BiCsI6InRb (R3, No. 146)
functional: r2SCAN0
remark: doubtful
energy of mixing from Cs2InBiI6 and Rb2InBiI6 in the R3 structure: 2.456 meV/atom

Cu2CdGeS3Te (Cm)
functional: PBEsol
lowest optical phonon at the zone centre (negative if imaginary): 51.75 cm⁻¹